First-principles data

intermetallic Fe13Ag3 [P4/mmm] / r2SCAN meta-GGA / calculated energy band gap 0.00 eV